{"formula": "gas-phase addition reaction Ir[MeC(NMe)2](CO)2 + HI → IrH[MeC(NMe)2]I(CO)2", "case": "Me-amd: N,N'-dimethylacetamidinate", "xc": "PBE0-D3(BJ)//ωB97X-D3(BJ)", "remark": "the same calculation in ωB97M-V missed its lab check on activation energies", "Δ‡H at 298 K (singlet PES, referenced to separated reactants) [kJ mol⁻¹]": -19.6}
{"formula": "the gas-phase protolysis Hf(CH3O)I3 + CH3OH → Hf(CH3O)2I2 + HI", "xc": "ωB97M-V//ωB97X-D3(BJ)", "remark": "this method missed its lab check on activation energies", "Δ‡H at 298 K (singlet PES, referenced to separated reactants) [kJ mol⁻¹]": 3.8}
{"formula": "oxidative addition of Si2H6 to Ir(hfac)(CO)2 in the gas phase, giving Ir(SiH3)2(hfac)(CO)2", "case": "hfac: hexafluoroacetylacetonate", "xc": "PBE0-D3(BJ)//ωB97X-D3(BJ)", "remark": "the same calculation in ωB97M-V missed its lab check on activation energies", "Δ‡H at 298 K (singlet PES, referenced to separated reactants) [kJ mol⁻¹]": 68.4}
{"formula": "gas-phase abstraction Co(N,N,N',N'-tetramethylethylenediamine)Cl2 + O → Co(CH3N(CH2)CH2CH2N(CH3)CH3)Cl2 + OH", "case": "tmeda: tetramethylethylenediamine", "xc": "ωB97M-V//ωB97X-D3(BJ)", "remark": "this method missed its lab check on activation energies; a far lower saddle may exist", "transition-state enthalpy relative to the free reactants at 298 K for the quartet pathway [kJ mol⁻¹]": -50.3}
{"formula": "gas-phase reaction MoO2(OH)Cl + H2O → MoO2(OH)2 + HCl", "xc": "r2SCAN-D4//ωB97X-D3(BJ)", "remark": "the same calculation in ωB97M-V missed its lab check on activation energies", "Δ‡H at 298 K (singlet PES, referenced to separated reactants) [kJ mol⁻¹]": 29.5}
{"formula": "the gas-phase protolysis BCl3 + (CH3)3CNH2 → BCl2NHC(CH3)3 + HCl", "xc": "ωB97M-V//ωB97X-D3(BJ)", "remark": "this method missed its lab check on activation energies", "Δ‡H at 298 K (singlet PES, referenced to separated reactants) [kJ mol⁻¹]": 1.5}
{"formula": "the gas-phase addition WO2Cl2 + SiH3N(CH3)2 → WO(N(CH3)2)(SiH3O)Cl2", "xc": "r2SCAN-D4//ωB97X-D3(BJ)", "remark": "not checked against measurements", "Δ‡H at 298 K (singlet PES, referenced to separated reactants) [kJ mol⁻¹]": -18.6}
{"formula": "the gas-phase abstraction Sn(CH3)4 + NH2 → Sn(CH2)(CH3)3 + NH3", "xc": "PW6B95-D3(BJ)//ωB97X-D3(BJ)", "remark": "the same calculation in ωB97M-V missed its lab check on activation energies", "enthalpy of activation at 298 K (doublet pathway, from separated reactants) [kJ mol⁻¹]": 25.7}
{"formula": "the gas-phase reaction MoO2(acac)2 + SiH3NHSiH3 → MoO2(N(SiH3)2)(acac) + Hacac", "case": "second reactant: a molecular model of an imide bridge; surface modeled: silicon nitride; Hacac: acetylacetone (enol), acac: acetylacetonate", "xc": "r2SCAN-D4//ωB97X-D3(BJ) (ωB97X-V for some structures)", "remark": "not checked against measurements; the saddle lies below the separated products", "Δ‡H at 298 K (singlet PES, referenced to separated reactants) [kJ mol⁻¹]": 12.0}
{"formula": "gas-phase ligand exchange Pt(CH3)3Cp + AlCl3 → Pt(CH3)2CpCl + Al(CH3)Cl2", "xc": "r2SCAN-D4//ωB97X-D3(BJ)", "remark": "not checked against measurements; a lower saddle may exist", "Δ‡H at 298 K (singlet PES, referenced to separated reactants) [kJ mol⁻¹]": 67.4}
{"formula": "the gas-phase silylation TaH3Cp2 + Si2H6 → TaH2(SiH3)Cp2 + SiH4", "xc": "PW6B95-D3(BJ)//ωB97X-D3(BJ)", "remark": "not checked against measurements", "Δ‡H at 298 K (singlet PES, referenced to separated reactants) [kJ mol⁻¹]": 155.4}
{"formula": "gas-phase insertion Ti(N(CH3)2)2Cl2 + SiCl2 → Ti(N(CH3)2)2(SiCl3)Cl", "xc": "ωB97M-V//ωB97X-D3(BJ)", "remark": "this method missed its lab check on activation energies", "Δ‡H at 298 K (singlet PES, referenced to separated reactants) [kJ mol⁻¹]": -34.1}
{"formula": "gas-phase reaction InHF2 + H2 → InH2F + HF", "xc": "CCSD(T)//ωB97X-D3(BJ)", "remark": "the same calculation in ωB97M-V missed its lab check on activation energies; its basis overbinds saddles with such heavy atoms, so the barrier is probably too low", "Δ‡H at 298 K (singlet PES, referenced to separated reactants) [kJ mol⁻¹]": 81.9}
{"formula": "gas-phase protolysis Ti(CH3)2Cp2 + N2H4 → Ti(NH2NH)(CH3)Cp2 + CH4", "xc": "PBE0-D3(BJ)//ωB97X-D3(BJ)", "remark": "the same calculation in ωB97M-V missed its lab check on activation energies", "Δ‡H at 298 K (singlet PES, referenced to separated reactants) [kJ mol⁻¹]": 95.5}
{"formula": "gas-phase reaction Ti(OH)3Br + H2O → Ti(OH)4 + HBr", "xc": "ωB97M-V//ωB97X-D3(BJ)", "remark": "this method missed its lab check on activation energies; the saddle lies below the separated products", "Δ‡H at 298 K (singlet PES, referenced to separated reactants) [kJ mol⁻¹]": 14.2}
{"formula": "vapor-phase conversion of HfHI3 and SiH4 into HfH2I2 and SiH3I by exchange of ligands", "xc": "PBE0-D3(BJ)//ωB97X-D3(BJ)", "remark": "not checked against measurements; the saddle lies below the separated products", "Δ‡H at 298 K (singlet PES, referenced to separated reactants) [kJ mol⁻¹]": 70.3}
{"formula": "gas-phase protolysis MoH2Cp2 + HBr → MoHCp2Br + H2", "xc": "r2SCAN-D4//ωB97X-D3(BJ)", "remark": "the same calculation in ωB97M-V missed its lab check on activation energies", "Δ‡H at 298 K (singlet PES, referenced to separated reactants) [kJ mol⁻¹]": 74.8}
{"formula": "gas-phase protolysis Ru(C2H5)Cp(CO)2 + CH3SH → Ru(CH3S)Cp(CO)2 + C2H6", "xc": "ωB97M-V//ωB97X-D3(BJ)", "remark": "this method missed its lab check on activation energies", "Δ‡H at 298 K (singlet PES, referenced to separated reactants) [kJ mol⁻¹]": 183.7}
{"formula": "the gas-phase protolysis Ta(CH3)3Cl2 + HI → Ta(CH3)3ClI + HCl", "xc": "r2SCAN-D4//ωB97X-D3(BJ)", "remark": "the same calculation in ωB97M-V missed its lab check on activation energies", "Δ‡H at 298 K (singlet PES, referenced to separated reactants) [kJ mol⁻¹]": 51.4}
{"formula": "gas-phase oxidative addition Mo(CH2CHCH2)Cp(CO) + CH4 → MoH(CH2CHCH2)(CH3)Cp(CO)", "xc": "PBE0-D3(BJ)//ωB97X-D3(BJ)", "remark": "the same calculation in ωB97M-V missed its lab check on activation energies", "Δ‡H at 298 K (singlet PES, referenced to separated reactants) [kJ mol⁻¹]": 26.9}
{"formula": "gas-phase abstraction Mo((CH3)3CN)2(N(CH3)2)2 + CH3 → Mo((CH3)3CN)2(CH3NCH2)(N(CH3)2) + CH4", "xc": "ωB97M-V//ωB97X-D3(BJ)", "remark": "this method missed its lab check on activation energies", "enthalpy of activation at 298 K (doublet pathway, from separated reactants) [kJ mol⁻¹]": 30.6}
{"formula": "the gas-phase reaction Si(CH3)3(NHSi(CH3)3) + Si(NH2)(OSiH3)3 → Si(CH3)3(NH2) + Si(CH3)3(NHSi(OSiH3)3)", "case": "second reactant: a molecular model of an amino group on oxide; surface modeled: silicon oxynitride", "xc": "PBE0-D3(BJ)//ωB97X-D3(BJ)", "remark": "not checked against measurements", "Δ‡H at 298 K (singlet PES, referenced to separated reactants) [kJ mol⁻¹]": 82.0}
{"formula": "gas-phase CH3OH activation by RhCl(PF3) through oxidative addition to yield RhH(CH3O)Cl(PF3)", "xc": "ωB97M-V//ωB97X-D3(BJ)", "remark": "this method missed its lab check on activation energies", "enthalpy of activation at 298 K (triplet pathway, from separated reactants) [kJ mol⁻¹]": 128.7}
{"formula": "gas-phase abstraction TaH3Cp2 + NH2 → TaH2Cp2 + NH3", "xc": "r2SCAN-D4//ωB97X-D3(BJ)", "remark": "the same calculation in ωB97M-V missed its lab check on activation energies; strong spin-orbit coupling is left out", "enthalpy of activation at 298 K (doublet pathway, from separated reactants) [kJ mol⁻¹]": -17.5}
{"formula": "Ir(Me-amd)(CO)2 + CH3CH2I → Ir(Me-amd)(C2H5)I(CO)2 oxidative addition in the gas phase", "case": "Me-amd: N,N'-dimethylacetamidinate", "xc": "ωB97M-V//ωB97X-D3(BJ)", "remark": "this method missed its lab check on activation energies; backside and radical paths weren't searched", "Δ‡H at 298 K (singlet PES, referenced to separated reactants) [kJ mol⁻¹]": 163.0}
{"formula": "gas-phase proton-transfer ligand exchange between SiCl2(CH3)(N(CH3)2) and HCl forming SiCl3N(CH3)2 + CH4", "xc": "PBE0-D3(BJ)//ωB97X-D3(BJ)", "remark": "the same calculation in ωB97M-V missed its lab check on activation energies", "Δ‡H at 298 K (singlet PES, referenced to separated reactants) [kJ mol⁻¹]": 174.4}
{"formula": "vapor-phase conversion of SnH2Cl2 and SiH4 into SnH3Cl and SiH3Cl by exchange of ligands", "xc": "r2SCAN-D4//ωB97X-D3(BJ)", "remark": "not checked against measurements", "Δ‡H at 298 K (singlet PES, referenced to separated reactants) [kJ mol⁻¹]": 122.0}
{"formula": "gas-phase CH3CH2I activation by Mo(CH2CHCHCH2)2 through oxidative addition to yield Mo(CH2CHCHCH2)2(C2H5)I", "xc": "r2SCAN-D4//ωB97X-D3(BJ)", "remark": "the same calculation in ωB97M-V missed its lab check on activation energies; backside and radical paths weren't searched", "enthalpy of activation at 298 K (triplet pathway, from separated reactants) [kJ mol⁻¹]": 16.1}
{"formula": "gas-phase protolysis Si(CH3)3(N(CH3)2) + CH3CH2OH → Si(CH3)2(N(CH3)2)(OCH2CH3) + CH4", "xc": "ωB97M-V//ωB97X-D3(BJ)", "remark": "this method missed its lab check on activation energies", "Δ‡H at 298 K (singlet PES, referenced to separated reactants) [kJ mol⁻¹]": 171.4}
{"formula": "vapor-phase conversion of RuH2(O)F2 and SiH4 into RuH3(O)F and SiH3F by exchange of ligands", "xc": "PBE0-D3(BJ)//ωB97X-D3(BJ)", "remark": "not checked against measurements; a species has a lower, rearranged form", "Δ‡H at 298 K (singlet PES, referenced to separated reactants) [kJ mol⁻¹]": 23.8}
{"formula": "gas-phase conversion of MoBr4 to Mo(SiCl3)Br3 via silylation by SiHCl3 with release of HBr", "xc": "PW6B95-D3(BJ)//ωB97X-D3(BJ) (ωB97X-V for some structures)", "remark": "not checked against measurements", "enthalpy of activation at 298 K (triplet pathway, from separated reactants) [kJ mol⁻¹]": 132.5}
{"formula": "gas-phase reaction Ti(CH3)(NH2)Cl2 + NH3 → Ti(CH3)(NH2)2Cl + HCl", "xc": "PW6B95-D3(BJ)//ωB97X-D3(BJ)", "remark": "the same calculation in ωB97M-V missed its lab check on activation energies; the saddle lies below the separated products", "Δ‡H at 298 K (singlet PES, referenced to separated reactants) [kJ mol⁻¹]": 64.4}